Computed values

| crystal | space group | case | functional | remark | Hall carrier density at 295 K from the absolute value of the average Hall coefficient [×10²² cm⁻³] | 295 K Hall mobility per nm of MFP [cm2/V·s] |
|---|---|---|---|---|---|---|
| NaAuIn2 | Cmcm | r2SCAN structure, axes a < c < b | PBEsol + Boltzmann transport with a constant mean free path | the same calculation in r2SCAN missed its lab check; the mean Hall coefficient's sign depends on the scattering that is assumed | 9.44 | 0.389 |
| tetragonal Zr2Sb | I4/mmm, tetragonal | r²SCAN geometry | HSE06 + Boltzmann transport with a constant mean free path | the same calculation in r2SCAN missed its lab check; so anisotropic that a polycrystal's value can lie far from the mean | 1.74 | 2.01 |